Calculations on TiTa₂Si₆ in No. 21 with PET-MAD-S 1.6 (machine-learned potential) yield a formation energy from the elements of -0.49 eV atom⁻¹.